Task: estimate the r2SCAN result for Mn₃PtCo₂Sb₃ (manganese platinum cobalt antimonide) (space group P3m1).
Answer: density of states within about 0.2 eV of the Fermi level 0.457 states/eV per atom, spin polarisation near the Fermi level 57.75 % and largest spin moment on one atom 3.736 μB